{"compound": "amorphous SiO2 with 4.1 OH/nm²", "system": "band of the antisymmetric C-H stretch of CH3 bonded to O (6 modes per cell) at the reacting site after the step O-H* + Si(nPr)(OMe)3 → O-Si(OMe)3* + C3H8, 1.5 nm² surface cell", "method": "GGA-PBEsol", "remark": "one small patch, and a learned potential made the glass; the product may have lower forms", "mean bond length ⟨r⟩ of the stretching bonds [angstrom]": 1.103}